Computed values

Crystal; Space group; Case; Functional; Remark; Result
orthorhombic Ni4Pd2PtFe; Pmm2, no. 25; neutral Fe-site vacancy (V_Fe), 32-atom supercell at -0.5% (010) epitaxial strain ({100} in tetragonal indexing), pure-element chemical potentials; PET-OMat-S (machine-learned potential); -; E_f 1.75 eV
orthorhombic PbNa2O2 (010) surface; P212121, no. 19; slab thickness = 13.5 Å; MACE-MPA-0+D3(BJ) (machine-learned potential); -; surface energy σ 0.85 J/m2
trigonal Al2GaPAs2 (11-20) surface; P3m1, no. 156; slab thickness = 5.9 Å; PBE+D3(BJ); doubtful: it includes the strain energy of another functional's geometry; surface energy σ 1.00 J/m2
rhombohedral NbTiCN (11-20) surface; R3m, no. 160; slab thickness = 7.7 Å; DFT-PBE; doubtful: it includes the strain energy of another functional's geometry; surface energy σ 3.00 J/m2
TlNaF2; R-3m; (11-20) surface, 7.0 Å film; DFT-PBEsol; -; "nearest-neighbor distance averaged over all atoms 2.268 angstrom; geometric slab thickness excluding atomic radii 6.373 angstrom; shortest interatomic distance 2.197 angstrom"
tetragonal Al4GaAsP4; I-4, no. 82; -; DFT-PBE; doubtful; CBM effective mass 0.33 m_0
rhombohedral AlGa3S6; R3, no. 146; -; DFT (LDA); doubtful: it includes the strain energy of another functional's geometry; ΔEf -0.88 eV per atom
GaAl5N6; P3m1; neutral N vacancy (site 1 of 6), 48-atom cell, from the pure elements; rSCAN; doubtful: it includes the strain energy of another functional's geometry; E_f 6.38 eV